Calculated properties

Formula; Space group; System; Theory; Remark; E_form [eV per atom]; measured
ReW₂S₆; -; two-dimensional structure; MACE-MPA-0 (machine-learned potential); -; -0.7; -
tetragonal Hf₂PbCaO₆; P4/mmm; -; r2SCAN meta-GGA; doubtful: it includes the strain energy of another functional's geometry; -3.2; -
GaSnTe2; P4/mmm; -; LAK; -; -0.1; -
orthorhombic Ti₂WHfO₈; Pmmm; -; DFT (PBE); -; -2.8; -
SrBe3O4; P-62c; -; revPBE; -; -2.6; -
monoclinic Ti₂MoSe₆; C2/m; -; PET-OMAD-S (machine-learned potential); doubtful: it includes the strain energy of another functional's geometry; -0.9; -
orthorhombic Re₃B; Cmcm; -; DFT (PBEsol); doubtful: it includes the strain energy of another functional's geometry; -0.2; -
MgNiPBr; Pmm2; -; DFT (PBEsol); -; -0.4; -
rhombohedral ordered ScGe₀.₅Sn₀.₅O₃; R3; -; DFT (PBE); -; -2.4; -
hexagonal TaBiS₄; P-6m2; -; MACE-MPA-0 (machine-learned potential); doubtful: it includes the strain energy of another functional's geometry; -0.3; -
monoclinic InYSi₂O₇; C2; -; r2SCAN meta-GGA; doubtful: it includes the strain energy of another functional's geometry; -3.0; -
cubic Fe₃Mn₄LiO₁₂; Im-3; -; PBE+U; -; -1.7; -
orthorhombic Al₇RhTi₄; Pmmm; -; DFT (PBE); -; -0.5; -
orthorhombic PdPtGeSi; Pmn2₁; -; MACE-MPA-0 (machine-learned potential); -; -0.6; -
trigonal AlNO₄; P3₁21; -; DFT (PBEsol); -; -1.1; -
monoclinic Ga₂PtCoBa; P2₁/c; -; DFT (PBE); -; -0.5; -
rhombohedral W₃CP₂; R32; -; PET-OMat-S (machine-learned potential); -; -0.1; -
monoclinic ordered Ge₀.₁Si₀.₉; Cm; -; LAK; doubtful: it includes the strain energy of another functional's geometry; 0.0; -
monoclinic PtNbTe₄; P2/m; -; PET-OMat-S (machine-learned potential); doubtful: it includes the strain energy of another functional's geometry; -0.3; -
monoclinic Zr₂N₂O; Cc; -; revTPSS; doubtful: it includes the strain energy of another functional's geometry; -2.1; -
trigonal MgPbSSe; P3m1; -; DFT (PBEsol); -; -0.8; -
tetragonal SnCdO₂; P4mm; -; rVV10; -; -1.1; -
SnMoS3Se; P3m1; -; PBE+D3(BJ); -; -0.5; -
orthorhombic Sn₂NiCu₅; Pmm2; -; r2SCAN meta-GGA; -; 0.0; -
cristobalite-like germanium diselenide; I-42d; -; DFT-LDA; doubtful: it includes the strain energy of another functional's geometry; -0.2; GeSe2 (phase not stated): formation enthalpy -90 kJ/mol (298 K)
hexagonal ordered Ta₀.₅Nb₀.₅N; P-6; -; DFT-LDA; doubtful: it includes the strain energy of another functional's geometry; -1.6; -
orthorhombic ordered SrHf₀.₅Ti₀.₅O₃; Amm2; -; DFT (PBE); -; -3.3; -
tetragonal ZnAg₂SiSe₄; I-4; -; r2SCAN meta-GGA; -; -0.5; -
YScN2; P4/mmm; -; DFT (PBEsol); -; -1.9; -
rhombohedral Pb₅C₄Ge; R3m; -; r²SCAN+rVV10; doubtful: it includes the strain energy of another functional's geometry; 1.2; -
rhombohedral Co₄MgO₈; R3m; -; DFT (PBEsol); -; -1.3; -
rhombohedral CrIrK₆F₁₂; R-3m; -; DFT (PBE); -; -2.5; -